Simulation summary

* a-In–Ga–Zn–O with cation ratio In:Ga:Zn = 1:2:1, In atom (neighbours O at 2.12, 2.12, 2.15 and 2.23 Å; H at 2.29 Å; nearest metal Ga at 3.10 Å; 2.07 Å from the defect) with the most spin in its sphere at an O vacancy holding one H (charge 0; as H on metal; the missing O was bonded to 2 In and 1 Ga; nearest metals Ga at 2.0 Å, In at 2.1 Å, In at 2.2 Å, In at 3.2 Å and Zn at 3.3 Å): DFT-r2SCAN (remark: not checked against measurements; a learned potential made the glass; it may ionize in a larger cell; this method's Ga and In couplings were 30 to 70% too small in two measured radicals; the isotropic part lacks core polarization; this form is never the stable one in HSE06) isotropic hyperfine interaction with the indium-115 nucleus 3712 MHz, ¹¹⁵In HFCC (smallest-magnitude principal component) 3658 MHz, ¹¹⁵In hyperfine interaction along the principal axis of second-strongest coupling 3662 MHz, A_max(¹¹⁵In) (hyperfine principal value of largest magnitude) 3817 MHz
* a-InGaZnO₄ model prepared by cooling at 270 K/ps, In atom (neighbours O at 2.09, 2.11, 2.20, 2.20 and 2.27 Å; nearest metal Ga at 2.97 Å; 6.0 Å from the defect) at an O vacancy holding one H (charge 0; as H on metal; the missing O was bonded to 2 In, 1 Ga and 1 Zn; nearest metals In at 2.1 Å, Zn at 2.2 Å, In at 2.3 Å, Ga at 3.2 Å and Ga at 3.4 Å): DFT-r2SCAN (remark: not checked against measurements; a learned potential made the glass; it may ionize in a larger cell; this method's Ga and In couplings were 30 to 70% too small in two measured radicals; the isotropic part lacks core polarization; this form is never the stable one in HSE06) isotropic hyperfine interaction with the indium-115 nucleus 189 MHz, ¹¹⁵In HFCC (smallest-magnitude principal component) 188 MHz, ¹¹⁵In hyperfine interaction along the principal axis of second-strongest coupling 188 MHz, A_max(¹¹⁵In) (hyperfine principal value of largest magnitude) 191 MHz
* a-InGaO (In:Ga = 1:2), In atom (neighbours O at 2.04, 2.04, 2.07 and 2.17 Å; nearest metal Ga at 3.10 Å; 4.2 Å from the defect) at an O vacancy holding one H (charge 0; as H on metal; the missing O was bonded to 1 In and 2 Ga; nearest metals Ga at 1.8 Å, In at 2.2 Å, Ga at 2.3 Å, Ga at 3.3 Å and Ga at 3.7 Å): HSE06 on r²SCAN geometries (remark: not checked against measurements; a learned potential made the glass; this method's Ga and In couplings were 30 to 70% too small in two measured radicals; the isotropic part lacks core polarization; this form is never the stable one in HSE06) isotropic hyperfine interaction with the indium-115 nucleus 56.1 MHz, ¹¹⁵In HFCC (smallest-magnitude principal component) 54.9 MHz, ¹¹⁵In hyperfine interaction along the principal axis of second-strongest coupling 55.0 MHz, A_max(¹¹⁵In) (hyperfine principal value of largest magnitude) 58.4 MHz
* amorphous In-Ga-Zn oxide (In:Ga:Zn = 1:4:1), In atom (neighbours O at 2.07, 2.10, 2.12, 2.13 and 2.14 Å; nearest metal Ga at 3.30 Å; 3.12 Å from the defect) at an O vacancy with one H 2.2 Å away (charge 0; as H on metal; the missing O was bonded to 3 Ga; the metals nearest to the vacant site are Ga at 1.6 Å, Ga at 1.7 Å, Ga at 2.4 Å, Ga at 3.7 Å and Ga at 3.7 Å): HSE06 on r²SCAN geometries (remark: not checked against measurements; a learned potential made the glass; this method's Ga and In couplings were 30 to 70% too small in two measured radicals; the isotropic part lacks core polarization; this form is never the stable one in HSE06) isotropic hyperfine interaction with the indium-115 nucleus -21.6 MHz, ¹¹⁵In HFCC (smallest-magnitude principal component) -18.9 MHz, ¹¹⁵In hyperfine interaction along the principal axis of second-strongest coupling -22.7 MHz, A_max(¹¹⁵In) (hyperfine principal value of largest magnitude) -23.3 MHz
* a-In–Ga–Zn–O with cation ratio In:Ga:Zn = 1:3:2, In atom (neighbours O at 2.04, 2.15, 2.18, 2.20, 2.24 and 2.36 Å; nearest metal Ga at 2.92 Å; 3.67 Å from the defect) at an O vacancy (charge +1; the missing O was bonded to 3 Ga; nearest metals Ga at 2.1 Å, Ga at 2.5 Å, Ga at 2.6 Å, Zn at 2.7 Å and Ga at 3.5 Å): DFT-r2SCAN (remark: not checked against measurements; a learned potential made the glass; this method's Ga and In couplings were 30 to 70% too small in two measured radicals; the isotropic part lacks core polarization; this form is never the stable one in HSE06) isotropic hyperfine interaction with the indium-115 nucleus 63.3 MHz, ¹¹⁵In HFCC (smallest-magnitude principal component) 60.9 MHz, ¹¹⁵In hyperfine interaction along the principal axis of second-strongest coupling 61.4 MHz, A_max(¹¹⁵In) (hyperfine principal value of largest magnitude) 67.6 MHz
* a-In–Ga–Zn–O with cation ratio In:Ga:Zn = 2:1:1, metal with the most spin at an O vacancy (charge +1): DFT-r2SCAN (remark: not checked against measurements; a learned potential made the glass; this method's Ga and In couplings were 30 to 70% too small in two measured radicals; the isotropic part lacks core polarization; such forms are almost never the stable ones; some sites may ionize in a larger cell) ¹¹⁵In isotropic hyperfine interaction, mean over 18 In sites 2487 MHz, ¹¹⁵In isotropic hyperfine constant A_iso (lowest of the 18 sites at which that atom is In) 1290 MHz, maximum isotropic ¹¹⁵In hyperfine coupling constant among 18 sites where that atom is In 4032 MHz, 1σ spread of ¹¹⁵In A_iso over 18 sites where that metal is In 973 MHz, isotropic ¹¹⁵In hyperfine coupling, mean over the 11 sites where it's bonded to 4 O 2843 MHz
* a-In–Ga–Zn–O with cation ratio In:Ga:Zn = 10:1:1, In atom (neighbours O at 2.03, 2.22, 2.29 and 2.30 Å; nearest metal In at 3.06 Å; 3.48 Å from the defect) with the most spin in its sphere at an O vacancy holding one H (charge 0; as H on metal; the missing O was bonded to 2 In and 1 Ga; nearest metals Ga at 2.1 Å, In at 2.4 Å, In at 2.8 Å, In at 3.2 Å and In at 3.5 Å): DFT-r2SCAN (remark: not checked against measurements; a learned potential made the glass; it may ionize in a larger cell; this method's Ga and In couplings were 30 to 70% too small in two measured radicals; the isotropic part lacks core polarization; this form is never the stable one in HSE06) isotropic hyperfine interaction with the indium-115 nucleus 6015 MHz, ¹¹⁵In HFCC (smallest-magnitude principal component) 5930 MHz, ¹¹⁵In hyperfine interaction along the principal axis of second-strongest coupling 5936 MHz, A_max(¹¹⁵In) (hyperfine principal value of largest magnitude) 6180 MHz
* amorphous In-Ga oxide (In:Ga = 1:1), In atom (neighbours O at 2.05, 2.05, 2.05 and 2.07 Å; nearest metal Ga at 3.16 Å; 4.93 Å from the defect) at an O vacancy with one H 3.1 Å away (charge 0; as H on metal; the missing O was bonded to 1 In and 2 Ga; the metals nearest to the vacant site are Ga at 1.9 Å, Ga at 2.2 Å, In at 2.2 Å, Ga at 2.6 Å and Ga at 3.5 Å): DFT-r2SCAN (remark: not checked against measurements; a learned potential made the glass; it may ionize in a larger cell; this method's Ga and In couplings were 30 to 70% too small in two measured radicals; the isotropic part lacks core polarization; this form is never the stable one in HSE06) isotropic hyperfine interaction with the indium-115 nucleus 84.8 MHz, ¹¹⁵In HFCC (smallest-magnitude principal component) 84.3 MHz, ¹¹⁵In hyperfine interaction along the principal axis of second-strongest coupling 84.4 MHz, A_max(¹¹⁵In) (hyperfine principal value of largest magnitude) 85.6 MHz